First-principles data

When the Si–H bond-breaking reaction of the model silicon cluster SiH(SiH3)2-H with OH⁻ in water (3 extra explicit H2O, [etchant] = 1 M, associative pathway) is calculated with ωB97M-V/SMD//B3LYP-D4 (remark: this method missed its lab check; in ωB97M-V/SMD it lies below a neighboring minimum, so is no barrier from that side), the Gibbs energy of the third transition state relative to the separated reactants (H transfer, 25 °C) is 56.2 kJ/mol.

When aqueous Si–N bond cleavage in Si(NHSiH3)3-NH2 (Si3N4 cluster model) by H2O with the assistance of NH3 (3 extra explicit H2O, [etchant] = 1 M, associative pathway) is calculated with ωB97M-V/C-PCM//B3LYP-D4 (remark: this method missed its lab check; in ωB97M-V/SMD it lies below a neighboring minimum, so is no barrier from that side), the Gibbs energy of the third transition state relative to the separated reactants (Si-N breaks, 25 °C) is 10.3 kJ/mol.

We ran r²SCAN-D4/SMD//B3LYP-D4 on the H2NCH2CH2NH2-assisted aqueous reaction Si(NHSiH3)3-NH2 + H2O (Si–N cleavage, silicon nitride cluster model) (3 extra explicit H2O, [etchant] = 1 M, associative pathway) (remark: this method missed its lab check; in ωB97M-V/SMD it lies below a neighboring minimum, so is no barrier from that side) and found that its Gibbs energy of the third transition state relative to the separated reactants (Si-N breaks, 25 °C) is 12.1 kJ/mol.

When the aqueous cleavage of the Si-Si bond of Si(OSiH3)(SiH3)2-SiH3 (a cluster model of silicon under its native oxide) by water (associative pathway in pure water, 3 extra explicit H2O) is calculated with LC-ωPBE-D3(BJ)/SMD//B3LYP-D4 (remark: this method missed its lab check; in ωB97M-V/SMD it lies below a neighboring minimum, so is no barrier from that side), the Gibbs energy of the third transition state relative to the separated reactants (3 H transfers, 25 °C) is 108.8 kJ/mol.

We ran LC-ωPBE-D3(BJ)/SMD//B3LYP-D4 on the breaking of the silicon-silicon bond in Si(SiH3)2(OH)-SiH3 (a molecular model of silicon) by the HF2⁻ ion in water (2 extra explicit H2O, [etchant] = 1 M, associative pathway) (remark: this method missed its lab check; in ωB97M-V/SMD it lies below a neighboring minimum, so is no barrier from that side) and found that its Gibbs energy of the third transition state relative to the separated reactants (H transfer, 25 °C) is 80.4 kJ/mol.

When the Si-N bond-breaking step for H-rich SiN_x:H or polysilazane (cluster model SiH2(NH2)-NHSiH3) reacting with H3PO4 in water (3 extra explicit H2O, [etchant] = 1 M, associative pathway) is calculated with ωB97M-V/C-PCM//B3LYP-D4 (remark: this method missed its lab check; no saddle was found, so a constrained structure stands in for it), the Gibbs energy of the third transition state relative to the separated reactants (Si-N breaks, 25 °C) is -2.7 kJ/mol.

We ran r²SCAN-D4/SMD//B3LYP-D4 on SiO2 etching in water (cluster Si(OH)2F-OSi(OH)3, Si-O bond broken by 2 HF) (with 3 extra water molecules treated explicitly, 1 mol L⁻¹ preassembled etchant, via an associative pathway) (remark: this method missed its lab check; in ωB97M-V/SMD it lies below a neighboring minimum, so is no barrier from that side) and found that its Gibbs energy of the third transition state relative to the separated reactants (Si-O breaks, 25 °C) is 29.9 kJ/mol.

When the aqueous cleavage of the B-N bond of B(OH)2-NHBH2 (a cluster model of boron nitride) by water (helped by H3PO4) (3 extra explicit H2O, [etchant] = 1 M, associative pathway) is calculated with LC-ωPBE-D3(BJ)/SMD//B3LYP-D4 (remark: this method missed its lab check; in ωB97M-V/SMD it lies below a neighboring minimum, so is no barrier from that side), the Gibbs energy of the third transition state relative to the separated reactants (B-N breaks, 25 °C) is 54.8 kJ/mol.

We ran ωB97M-V/SMD//B3LYP-D4 on the aqueous cleavage of the Si-H bond of SiH-H on an edge of a ten-atom cage cut from silicon and capped with H, as on a (100) face (a cluster model of silicon) by OH⁻ (3 extra explicit H2O, [etchant] = 1 M, associative pathway) (remark: this method missed its lab check; in ωB97M-V/SMD it lies below a neighboring minimum, so is no barrier from that side) and found that its Gibbs energy of the third transition state relative to the separated reactants (H transfer, 25 °C) is 47.9 kJ/mol.

When the aqueous cleavage of the Si-N bond of Si(NH2)2-NH in the ring Si(NH2)2NH(SiH2NH)2 (a cluster model of silicon nitride) by water (associative pathway in pure water, 3 extra explicit H2O) is calculated with LC-ωPBE-D3(BJ)/SMD//B3LYP-D4 (remark: this method missed its lab check; in ωB97M-V/SMD it lies below a neighboring minimum, so is no barrier from that side), the Gibbs energy of the third transition state relative to the separated reactants (Si-N breaks and H transfer, 25 °C) is 21.6 kJ/mol.

When the cleavage of the Si–O bond by aqueous HF2⁻ in the Si(OH)F2-OSiH3 cluster model of SiO2 (4 extra explicit H2O, [etchant] = 1 M, associative pathway) is calculated with PBE0-D3(BJ)/SMD//B3LYP-D4 (remark: this method missed its lab check; in ωB97M-V/SMD it lies below a neighboring minimum, so is no barrier from that side), the Gibbs energy of the third transition state relative to the separated reactants (H transfer, 25 °C) is 2.2 kJ/mol.

We ran ωB97M-V/C-PCM//B3LYP-D4 on the cleavage of the Si–N bond by aqueous OH⁻ in the Si(OH)3-NHCH3 cluster model of SiCN (3 extra explicit H2O, [etchant] = 1 M, associative pathway) (remark: this method missed its lab check; in ωB97M-V/SMD it lies below a neighboring minimum, so is no barrier from that side) and found that its Gibbs energy of the third transition state relative to the separated reactants (H transfer, 25 °C) is -0.2 kJ/mol.